When orthorhombic copper manganese oxide Cu2MnO4 [Imma] is calculated with r2SCAN+U, the formation enthalpy is -1.2 eV atom⁻¹.